Simulation summary

LiAgI2 in P3m1 was studied in r²SCAN+rVV10 shifted to the HSE06 gap, where its onset of direct absorption at 1 per μm equals 3.38 eV, its calculated onset above band gap equals 0.03 eV, its onset of direct absorption at 10 per μm equals 4.42 eV, its direct absorption at 589 nm equals 0.00 per μm and its efficiency of an ideal solar cell 0.5 μm thick by direct absorption equals 1.7 %. Within r²SCAN+rVV10 shifted to the HSE06 gap, CsTlSnS3 in P-1 is found to have an onset of direct absorption at 1 per μm of 3.03 eV, a calculated onset above band gap of 0.33 eV, an onset of direct absorption at 10 per μm of 3.24 eV, a direct absorption at 589 nm of 0.00 per μm and an efficiency of an ideal solar cell 0.5 μm thick by direct absorption of 3.7 %. Rb2LaGdO4 in P-3m1 was studied in r²SCAN shifted to the HSE06 gap, where its onset of direct absorption at 1 per μm equals 5.14 eV, its calculated onset above band gap equals 0.14 eV, its onset of direct absorption at 10 per μm equals 5.46 eV, its direct absorption at 589 nm equals 0.00 per μm and its efficiency of an ideal solar cell 0.5 μm thick by direct absorption equals 0.0 %. Rb2AlH5 in P4/mmm was studied in r²SCAN shifted to the HSE06 gap, where its onset of direct absorption at 1 per μm equals 4.24 eV, its calculated onset above band gap equals 1.00 eV, its onset of direct absorption at 10 per μm equals 4.59 eV, its direct absorption at 589 nm equals 0.00 per μm and its efficiency of an ideal solar cell 0.5 μm thick by direct absorption equals 0.0 %. Within r²SCAN shifted to the HSE06 gap, ZrTeO5 in C2/c is found to have an onset of direct absorption at 1 per μm of 5.07 eV, a calculated onset above band gap of 1.39 eV, an onset of direct absorption at 10 per μm of 5.68 eV, a direct absorption at 589 nm of 0.00 per μm and an efficiency of an ideal solar cell 0.5 μm thick by direct absorption of 0.0 %. Within r²SCAN shifted to the HSE06 gap, SnTaV3O12 in R3c is found to have an onset of direct absorption at 1 per μm of 4.18 eV, a calculated onset above band gap of 0.15 eV, an onset of direct absorption at 10 per μm of 4.62 eV, a direct absorption at 589 nm of 0.00 per μm and an efficiency of an ideal solar cell 0.5 μm thick by direct absorption of 0.0 %. CaP2N4 in Cc was studied in r²SCAN shifted to the HSE06 gap, where its onset of direct absorption at 1 per μm equals 5.24 eV, its calculated onset above band gap equals 0.23 eV, its onset of direct absorption at 10 per μm equals 5.79 eV, its direct absorption at 589 nm equals 0.00 per μm and its efficiency of an ideal solar cell 0.5 μm thick by direct absorption equals 0.0 %. Within r²SCAN shifted to the HSE06 gap+SOC, KPb2Br5 in P21/c is found to have an onset of direct absorption at 1 per μm of 3.31 eV, a calculated onset above band gap of 0.06 eV, an onset of direct absorption at 10 per μm of 3.47 eV, a direct absorption at 589 nm of 0.00 per μm and an efficiency of an ideal solar cell 0.5 μm thick by direct absorption of 2.1 %. Within r²SCAN shifted to the HSE06 gap+SOC, Bi6ZrO8(PO4)2 in C2 is found to have an onset of direct absorption at 1 per μm of 3.84 eV, a calculated onset above band gap of 0.09 eV, an onset of direct absorption at 10 per μm of 4.51 eV, a direct absorption at 589 nm of 0.00 per μm and an efficiency of an ideal solar cell 0.5 μm thick by direct absorption of 0.2 %. Within r²SCAN shifted to the HSE06 gap, RbBiCu2F8 in I422 is found to have an onset of direct absorption at 1 per μm of 4.93 eV, a calculated onset above band gap of 0.21 eV, an onset of direct absorption at 10 per μm of 4.94 eV, a direct absorption at 589 nm of 0.00 per μm and an efficiency of an ideal solar cell 0.5 μm thick by direct absorption of 0.0 %. Within r²SCAN shifted to the HSE06 gap, Rb6Si10O23 in Amm2 is found to have an onset of direct absorption at 1 per μm of 6.42 eV, a calculated onset above band gap of 0.35 eV, an onset of direct absorption at 10 per μm of 8.30 eV, a direct absorption at 589 nm of 0.00 per μm and an efficiency of an ideal solar cell 0.5 μm thick by direct absorption of 0.0 %. KB4O6F in Cc was studied in r²SCAN shifted to the HSE06 gap, where its onset of direct absorption at 1 per μm equals 8.60 eV, its calculated onset above band gap equals 0.63 eV, its onset of direct absorption at 10 per μm equals 8.67 eV, its direct absorption at 589 nm equals 0.00 per μm and its efficiency of an ideal solar cell 0.5 μm thick by direct absorption equals 0.0 %. Within r²SCAN shifted to the HSE06 gap, HoErO2Se in P21/m (remark: 4f levels left out) is found to have an onset of direct absorption at 1 per μm of 3.91 eV, a calculated onset above band gap of 0.13 eV, an onset of direct absorption at 10 per μm of 4.55 eV, a direct absorption at 589 nm of 0.00 per μm and an efficiency of an ideal solar cell 0.5 μm thick by direct absorption of 0.1 %. Within r²SCAN shifted to the HSE06 gap, CsKCaH4 in I4mm is found to have an onset of direct absorption at 1 per μm of 4.22 eV, a calculated onset above band gap of 0.00 eV, an onset of direct absorption at 10 per μm of 4.53 eV, a direct absorption at 589 nm of 0.00 per μm and an efficiency of an ideal solar cell 0.5 μm thick by direct absorption of 0.0 %. Cs3Pm2YS6 in C2/m was studied in r²SCAN+rVV10 shifted to the HSE06 gap (remark: 4f levels left out), where its onset of direct absorption at 1 per μm equals 3.49 eV, its calculated onset above band gap equals 0.48 eV, its onset of direct absorption at 10 per μm equals 3.64 eV, its direct absorption at 589 nm equals 0.00 per μm and its efficiency of an ideal solar cell 0.5 μm thick by direct absorption equals 1.2 %. K2BeH4 in Pnma was studied in r²SCAN shifted to the HSE06 gap, where its onset of direct absorption at 1 per μm equals 6.09 eV, its calculated onset above band gap equals 0.17 eV, its onset of direct absorption at 10 per μm equals 6.41 eV, its direct absorption at 589 nm equals 0.00 per μm and its efficiency of an ideal solar cell 0.5 μm thick by direct absorption equals 0.0 %.